formula	case	theory	remark	result
O vacancy with added NH near the interface of amorphous Al$_2$O$_3$ on amorphous InGa$_3$Zn$_2$O$_8$	z = 0.7 Å into amorphous Al$_2$O$_3$, with z = 0 at interface 1	r2SCAN	one site in one model; shallow levels aren't counted; includes a wider rearrangement of the stack	stable charge with the Fermi level at the VBM of amorphous InGa3Zn2O8 2 e; stable charge with the Fermi level at the CBM of amorphous InGa3Zn2O8 0.00 e
LaCl$_3$ + C$_2$H$_4$⁺ product channel in the gas-phase dissociation of LaCl$_3$(C$_2$H$_4$)⁺	-	ωB97M-V//ωB97X-D3(BJ)	not checked against measurements	dissociation energy at 0 K 1.34 eV